Calculated properties

1. PbSnS2 (#14), ultrathin sheet, 2-layer: HSE06 valence band maximum below the vacuum level 4.63 eV
2. Fe2CoNi3(010) slab (#65), film thickness 20.9 Å: PBEsol magnetization M 1.50 μ_B/atom
3. TaNi7 (#187), palladium substituting for nickel (site 1 of 3), on 1 of 21 sublattice sites: HSE06 density of states within about 0.4 eV of the Fermi energy 0.693 states/eV per atom
4. SrPtH4(001) slab (#71), film thickness 14.0 Å: HSE06 film thickness measured between the outermost atomic centers 13.04 Å, minimum atomic pair distance r_min 1.635 Å
5. AgCuGa (#187), neutral antisite silver on the copper sublattice, 36-atom simulation cell: PBEsol (remark: doubtful) density of states within about 0.4 eV of the Fermi energy 0.282 states/eV per atom
6. HfV6P4 (#187), neutral phosphorus-site vacancy (6-fold site), 33-atom simulation cell: HSE06 density of states within about 0.4 eV of the Fermi energy 0.547 states/eV per atom
7. RbLiCd3O4 (#8): PBEsol hole effective mass (harmonic mean over directions) 0.734 mₑ, G_VRH 26.31 GPa, Young's modulus (Voigt–Reuss–Hill average) 70.55 GPa, isotropic Poisson ratio (VRH) 0.341, longitudinal wave velocity of the polycrystalline aggregate 4.275 km s⁻¹
8. NiBi2F8, hafnium substituting for bismuth in a sheet, on 1 of 6 sublattice sites: HISS (remark: not the ground state; doubtful) computed largest energy gap near the Fermi level 2.366 eV
9. Al3GaP3Sb (Amm2): r2SCAN polycrystalline transverse sound velocity 3.712 km s⁻¹, Debye temperature (elastic) 434.9 K
10. BaYNO (Pca21): PBEsol Debye temperature (elastic) 236.0 K
11. Tl2RuCl2Br4 (C2/m): r2SCAN (remark: doubtful: the gap is so narrow that the bands may be crossed or inverted) computed energy gap 0.05 eV
12. RhPtSi (#216), gold substituting for platinum, on 1 of 8 sublattice sites: r²SCAN+SOC density of states within about 0.4 eV of the Fermi energy 0.301 states/eV per atom
13. BaZnGa (#194), neutral zinc-site vacancy, 24-atom simulation cell: HSE12s density of states within about 0.4 eV of the Fermi energy 0.708 states/eV per atom
14. Y3RhIn2Al3 (#157): PBEsol density of states within about 0.4 eV of the Fermi energy 0.445 states/eV per atom
15. MgLaNi4 (F-43m), neutral La vacancy, 24-atom cell, from the pure elements: r2SCAN defect formation energy 2.57 eV
16. Mg3PdIn, (001) slab, about 9 Å thick, orientation given in the ordered crystal's axes, with aluminum in place of the outermost indium: r2SCAN (remark: doubtful) density of states within about 0.2 eV of the Fermi energy 0.523 states/eV per atom
17. Ba2Ca2PBiO (#107), neutral phosphorus-site vacancy, 35-atom simulation cell, with respect to the elemental phases: r²SCAN+D3(BJ)-ATM (remark: doubtful: it includes the strain energy of another functional's geometry) defect formation energy 4.11 eV
18. SrRhO6At (P312): SCAN+rVV10 (remark: doubtful) hole effective mass (harmonic mean over directions) 1.595 mₑ
19. OsTlO3 (#148): HSEsol (remark: doubtful: the cells may be in different spin or electronic states, so their differences needn't come from the stated change) computed HOMO-LUMO gap 0.289 eV
20. Ga2Al5P5As2 (#8): LDA computed largest energy gap near the Fermi level 1.309 eV, computed HOMO-LUMO gap 1.309 eV
21. NaLiS2 (#119): BLYP (remark: doubtful) hole effective mass (harmonic mean over directions) 0.950 mₑ
22. LuSeO3Cl(010) slab (#62), film thickness 3.4 Å: PBEsol surface formation energy 0.47 J m⁻²
23. Sc5As3 (#193), neutral scandium-site vacancy (8-fold site), 48-atom simulation cell: PBEsol density of states within about 0.4 eV of the Fermi energy 0.735 states/eV per atom
24. Ta3Mo2Fe(110) slab (#123), film thickness 8.9 Å: HISS (remark: doubtful: it includes the strain energy of another functional's geometry) surface formation energy 2.89 J m⁻²
25. Co5Ir7 (#65): HSEsol (remark: doubtful: the cell isn't fully relaxed) density of states within about 0.4 eV of the Fermi energy 0.642 states/eV per atom, near-EF spin polarization 2.23 %, maximum spin magnetic moment on a single atom 2.212 μ_B
26. Mg4Hf2Ti2P3N5 (P1): PBEsol formation energy -1.03 eV atom⁻¹
27. Co4ZnGa3 (#166): r2SCAN wavenumber of the lowest-lying optical phonon at the Brillouin zone centre (negative if imaginary) 135.2 1/cm
28. TlCNS(010) slab (#57), film thickness 16.7 Å: TM conduction band minimum below the vacuum level 3.50 eV
29. Ga2Al3N5 (#44): MS-B86bl (remark: doubtful) hole effective mass (harmonic mean over directions) 0.871 mₑ
30. beta-silver aluminum oxide(100) slab, film thickness 8.0 Å: r²SCAN+D3(BJ)-ATM conduction band minimum below the vacuum level 4.38 eV
31. scandium tribromide, ultrathin sheet: sX-LDA valence band maximum below the vacuum level 8.21 eV
32. HfNb11(010) slab (#65), film thickness 20.9 Å: AM05 density of states within about 0.2 eV of the Fermi energy 1.469 states/eV per atom